DFT results

r2SCAN run on tetragonal Y2HfN3 [I4/mmm, #139] (remark: metallic, and in good metals electrons carry most of the heat) finished: electronic thermal conductivity κe at 300 K estimated using the Wiedemann-Franz law = 41 W/m-K, Pugh ratio (K/G) = 1.34, vl = 6.93 km/s, transverse elastic wave velocity vt = 4.24 km/s, Debye sound velocity vD = 4.68 km/s, T_Debye = 586 K, minimum phonon thermal conductivity = 1.5 W/m-K
r2SCAN run on tetragonal LaPdAuGe2 [I-4m2, #119] (remark: metallic, and in good metals electrons carry most of the heat) finished: electronic thermal conductivity κe at 300 K estimated using the Wiedemann-Franz law = 35 W/m-K, Pugh ratio (K/G) = 2.52, vl = 4.12 km/s, transverse elastic wave velocity vt = 2.10 km/s, Debye sound velocity vD = 2.35 km/s, T_Debye = 257 K, minimum phonon thermal conductivity = 0.63 W/m-K
r2SCAN run on trigonal BaMgAu2Si2 [P-3m1, #164] (remark: metallic, and in good metals electrons carry most of the heat) finished: PBEsol Wiedemann-Franz electronic thermal conductivity κel at 300 K = 18 W/m-K, Pugh ratio (K/G) = 2.00, vl = 4.08 km/s, transverse elastic wave velocity vt = 2.23 km/s, Debye sound velocity vD = 2.49 km/s, T_Debye = 266 K, minimum phonon thermal conductivity = 0.61 W/m-K
r2SCAN run on cubic ScMgCuZn [F-43m, #216] (remark: metallic, and in good metals electrons carry most of the heat) finished: electronic thermal conductivity κe at 300 K estimated using the Wiedemann-Franz law = 50 W/m-K, Pugh ratio (K/G) = 1.75, vl = 5.37 km/s, transverse elastic wave velocity vt = 3.06 km/s, Debye sound velocity vD = 3.40 km/s, T_Debye = 396 K, minimum phonon thermal conductivity = 0.98 W/m-K
r2SCAN run on L10 PtZn [P4/mmm] (remark: metallic, and in good metals electrons carry most of the heat) finished: electronic thermal conductivity κe at 300 K estimated using the Wiedemann-Franz law = 230 W/m-K, Pugh ratio (K/G) = 2.76, vl = 4.39 km/s, transverse elastic wave velocity vt = 2.17 km/s, Debye sound velocity vD = 2.43 km/s, T_Debye = 300 K, minimum phonon thermal conductivity = 0.83 W/m-K
r2SCAN run on hexagonal Nb4SnC2S [P-6m2, #187] (remark: metallic, and in good metals electrons carry most of the heat) finished: electronic thermal conductivity κe at 300 K estimated using the Wiedemann-Franz law = 30 W/m-K, Pugh ratio (K/G) = 2.01, vl = 6.26 km/s, transverse elastic wave velocity vt = 3.42 km/s, Debye sound velocity vD = 3.81 km/s, T_Debye = 462 K, minimum phonon thermal conductivity = 1.2 W/m-K
r2SCAN run on tetragonal SrMg2InGe [I4mm, #107] (remark: metallic, and in good metals electrons carry most of the heat) finished: electronic thermal conductivity κe at 300 K estimated using the Wiedemann-Franz law = 44 W/m-K, Pugh ratio (K/G) = 1.31, vl = 4.64 km/s, transverse elastic wave velocity vt = 2.86 km/s, Debye sound velocity vD = 3.15 km/s, T_Debye = 319 K, minimum phonon thermal conductivity = 0.66 W/m-K
r2SCAN run on hexagonal Ti2GeN [P63/mmc, #194] (remark: metallic, and in good metals electrons carry most of the heat) finished: electronic thermal conductivity κe at 300 K estimated using the Wiedemann-Franz law = 38 W/m-K, Pugh ratio (K/G) = 1.92, vl = 7.15 km/s, transverse elastic wave velocity vt = 3.96 km/s, Debye sound velocity vD = 4.41 km/s, T_Debye = 563 K, minimum phonon thermal conductivity = 1.5 W/m-K
r2SCAN run on Ta2GaC [R-3m] (remark: metallic, and in good metals electrons carry most of the heat) finished: electronic thermal conductivity κe at 300 K estimated using the Wiedemann-Franz law = 23 W/m-K, Pugh ratio (K/G) = 2.93, vl = 4.70 km/s, transverse elastic wave velocity vt = 2.28 km/s, Debye sound velocity vD = 2.56 km/s, T_Debye = 313 K, minimum phonon thermal conductivity = 0.87 W/m-K
r2SCAN run on tetragonal HfGa2 [I41/amd, #141] (remark: metallic, and in good metals electrons carry most of the heat) finished: electronic thermal conductivity κe at 300 K estimated using the Wiedemann-Franz law = 31 W/m-K, Pugh ratio (K/G) = 1.60, vl = 4.53 km/s, transverse elastic wave velocity vt = 2.65 km/s, Debye sound velocity vD = 2.94 km/s, T_Debye = 339 K, minimum phonon thermal conductivity = 0.82 W/m-K
r2SCAN run on rhombohedral ScTaC2 [R-3m, #166] (remark: metallic, and in good metals electrons carry most of the heat) finished: electronic thermal conductivity κe at 300 K estimated using the Wiedemann-Franz law = 40 W/m-K, Pugh ratio (K/G) = 1.30, vl = 7.47 km/s, transverse elastic wave velocity vt = 4.61 km/s, Debye sound velocity vD = 5.09 km/s, T_Debye = 667 K, minimum phonon thermal conductivity = 1.8 W/m-K
r2SCAN run on Rh3Ga [I4/mmm] (remark: metallic, and in good metals electrons carry most of the heat) finished: electronic thermal conductivity κe at 300 K estimated using the Wiedemann-Franz law = 25 W/m-K, Pugh ratio (K/G) = 2.45, vl = 5.71 km/s, transverse elastic wave velocity vt = 2.93 km/s, Debye sound velocity vD = 3.28 km/s, T_Debye = 408 K, minimum phonon thermal conductivity = 1.1 W/m-K
r2SCAN run on trigonal SrYAu2Zn2 [P-3m1, #164] (remark: metallic, and in good metals electrons carry most of the heat) finished: electronic thermal conductivity κe at 300 K estimated using the Wiedemann-Franz law = 32 W/m-K, Pugh ratio (K/G) = 3.37, vl = 3.28 km/s, transverse elastic wave velocity vt = 1.51 km/s, Debye sound velocity vD = 1.70 km/s, T_Debye = 179 K, minimum phonon thermal conductivity = 0.44 W/m-K
r2SCAN run on Sr2Zn3Al5 [P-4m2] (remark: metallic, and in good metals electrons carry most of the heat) finished: electronic thermal conductivity κe at 300 K estimated using the Wiedemann-Franz law = 40 W/m-K, Pugh ratio (K/G) = 1.63, vl = 5.18 km/s, transverse elastic wave velocity vt = 3.01 km/s, Debye sound velocity vD = 3.34 km/s, T_Debye = 360 K, minimum phonon thermal conductivity = 0.82 W/m-K
r2SCAN run on rhombohedral Y3Ag2Al7 [R-3m, #166] (remark: metallic, and in good metals electrons carry most of the heat) finished: electronic thermal conductivity κe at 300 K estimated using the Wiedemann-Franz law = 35 W/m-K, Pugh ratio (K/G) = 1.46, vl = 6.05 km/s, transverse elastic wave velocity vt = 3.62 km/s, Debye sound velocity vD = 4.01 km/s, T_Debye = 444 K, minimum phonon thermal conductivity = 1.0 W/m-K
r2SCAN run on orthorhombic Ca2PtAu [Amm2, #38] (remark: metallic, and in good metals electrons carry most of the heat) finished: electronic thermal conductivity κe at 300 K estimated using the Wiedemann-Franz law = 89 W/m-K, Pugh ratio (K/G) = 2.27, vl = 3.45 km/s, transverse elastic wave velocity vt = 1.82 km/s, Debye sound velocity vD = 2.03 km/s, T_Debye = 210 K, minimum phonon thermal conductivity = 0.48 W/m-K